{"formula": "decomposition of surface-bound MoOF₃ to surface-bound MoOF₂ and fluorine adatom on Mo(110)", "xc": "harmonic transition-state theory on RPBE//rev-vdW-DF2", "log10(k1/s⁻¹), forward step, T = 200 °C": 5.9, "log10(k1/s⁻¹), forward step, T = 300 °C": 7.0, "log10(k1/s⁻¹), forward step, T = 400 °C": 7.9, "lg(k_rev/s⁻¹) at 300 °C, site-normalised, unit coverages": 6.4}
{"formula": "amorphous SiO₂ with a surface OH density of 4.1 nm⁻²", "case": "surface O atom (bonded to 2 Si; 2.8 Å below the surface's top heavy atom; one of 14 alike)", "xc": "r²SCAN on r²SCAN+rVV10 geometries", "remark": "one small patch, and a learned potential made the glass; the surface is metastable, as it has a lower form", "ground-state Bader charge of O [e]": -1.62, "Q_Bader of O (final state, incl. core-hole charge) [e]": -0.90, "peak-to-peak variation of the initial-state oxygen 1s shift among like atoms [eV]": 0.65}
{"formula": "bare NiAl(110)", "case": "surface Al atom (bonded to 6 Ni and 4 Al, and to O of the adsorbate; 0.1 Å above the adsorbate-free surface's top heavy atom; one of 2 alike) beside intact adsorbed W(CO)6, coverage 1.08 per nm²", "xc": "PBEsol ΔSCF on r²SCAN+rVV10 geometries", "remark": "its lab check passed, but had no case like this; at best metastable, as a reacted form is lower", "XPS chemical shift of Al 2p3/2 from the substrate component [eV]": 0.53}
{"formula": "B1 magnesium oxide", "case": "V(O)–V(O) complex, charge +1, spin 1/2, about D2h symmetry, nucleus: O with 6 Mg at 2.09 to 2.13 Å, 2.09 Å from the atom with the most spin, mean of 2 alike", "xc": "r²SCAN on HSE06 geometries", "CQ(¹⁷O) [MHz]": -0.43, "integrated spin magnetization in the atom's Voronoi volume [electrons]": 0.016}